Simulation summary

rev-vdW-DF2 predicts that WPBr (No. 187) has a volume of 18 Å³ per atom.
r2SCAN+rVV10 predicts that ordered Co2Si0.5Ge0.5 (No. 187) has a density of states within about 0.2 eV of the Fermi level of 0.858 states/eV per atom.